Calculated properties

gas-phase dissociative ionization e⁻ + HCOOMe → CH3OCO + H⁺ + 2 e⁻, parent molecule: methyl formate
functional: ωB97M-V//ωB97X-D3(BJ)
thermochemical threshold energy at 0 K: 17.67 eV

gas-phase dissociative electron attachment e⁻ + InMe(OtBu) → InMe⁻ + OtBu
functional: B2GP-PLYP-D3(BJ)//ωB97X-D3(BJ)
remark: not checked against measurements
thermochemical threshold energy at 0 K: 1.90 eV